compound  case  functional  remark  result
germanium (100)-(2×1) surface whose dimers each carry one OH and one H, with OH always on the same side of the row  etch step (*Ge)2(*GeH)Ge(OH) + H2O(g) → (*Ge)(*GeH)Ge(OH)2 + *GeH (H2O breaking the Ge-Ge back bond), reactive Ge, pre-reaction bond lengths O 1.80, Ge 2.44, Ge 2.45, Ge 2.52 Å, 2.45 Å bond broken, 1.28 nm² supercell  HSE06-D3(BJ)//r2SCAN+rVV10  r2SCAN+rVV10 missed its lab check on barriers  activation energy from the adsorbed state 1.82 eV; ΔE‡ measured from the separated reactants 1.16 eV; ΔE‡_rev 0.80 eV
beta-Si3N4 (0001) surface bearing 6.0 NH2 and 6.0 NH per nm²  etch step (*N)2SiF2 + HF(g) + HF(g) → (*N)SiF3 + *NH + HF(g) (HF breaking the Si-N back bond, with a second HF as the proton's relay; once the site has reacted with 1 HF; the site also has a dative bond to *NH2), 1.50 nm² surface cell  ωB97M-V//r2SCAN+rVV10  r2SCAN+rVV10 missed its lab check on barriers; a barrierless path may exist; a higher saddle may lie on the way; a lower path may exist; the saddle covers only a later part of the step  activation energy from the adsorbed state 1.08 eV; energy of the TS referenced to the separated reactants -0.37 eV
Si(100)-(2×1), with one F on each dimer atom  etch step (*O)(*Si)(*SiF)SiF + HF(g) → (*O)(*Si)SiF2 + *SiHF (HF breaking the Si-Si dimer bond; O inserted in one of its back bonds), 1.18 nm² cell  rev-vdW-DF2//r2SCAN+rVV10  r2SCAN+rVV10 missed its lab check on barriers  activation energy from the adsorbed state 1.52 eV
ZrF4 in the amorphous phase  ligand transfer F* + SiCl2(CH3)2 → Cl* + SiFCl(CH3)2, which hands Cl to a top Zr atom (originally bonded to 6 F), 1.39 nm² surface cell  HSE06-D3(BJ)//r2SCAN+rVV10  r2SCAN+rVV10 missed its lab check on barriers; one site of one small amorphous model  activation energy from the adsorbed state 0.70 eV; energy of the TS referenced to the separated reactants 0.14 eV; reverse activation barrier relative to the adsorbed products 0.97 eV; overall barrier including desorption (largest rise from any state to a later one) 0.70 eV
α-Al2O3(0001), hydroxylated, 15.3 bridging OH groups/nm²  reaction O-H* + [Cu(iPr-amd)]2 → O-Cu2(iPr-amd)* + HiPr-amd (first ligand exchange; iPr-amd = N,N'-diisopropylacetamidinato), 1.37 nm² surface cell  ωB97M-V//r2SCAN+rVV10  r2SCAN+rVV10 missed its lab check on barriers  activation energy from the adsorbed state 1.51 eV; apparent barrier referenced to separated reactants -0.38 eV; Ea,rev (from adsorbed products) 0.40 eV; overall energy barrier including desorption (largest rise from any state to a later one) 1.85 eV
SnF4(001)  ligand transfer F* + Hhfac → hfac* + HF, which hands hfac to a top Sn atom (originally bonded to 6 F), 1.65 nm² cell  RPBE//r2SCAN+rVV10  r2SCAN+rVV10 missed its lab check on barriers; a higher saddle may lie on the way  activation energy from the adsorbed state 0.90 eV; energy of the TS referenced to the separated reactants 1.17 eV; reverse activation barrier relative to the adsorbed products -0.01 eV
otherwise clean GaN(10-10)  reaction GaCl3(g) + NH2* → NH(GaCl2)* + HCl(g) (exchange with a surface group; the two bonds swap partners) at a surface Ga atom, a neighbouring N bears H, 1.32 nm² cell  RPBE//r2SCAN+rVV10  not checked against measurements; the saddle covers only part of the step  activation energy from the adsorbed state 1.87 eV; apparent barrier referenced to separated reactants 0.24 eV
α-cristobalite SiO2(101) with 4.9 single silanols per nm²  reaction O-H* + BCl3 + H2O → O-BCl2* + HCl + H2O (first ligand exchange), 1.63 nm² cell  HSE06-D3(BJ)//r2SCAN+rVV10 with a CCSD(T) cluster correction  r2SCAN+rVV10 missed its lab check on barriers  ΔE‡ from an intermediate 0.52 eV; E(TS) − E(separated reactants) -1.29 eV; reverse activation barrier from an intermediate 0.47 eV; overall energy barrier including desorption (largest rise from any state to a subsequent one) 1.07 eV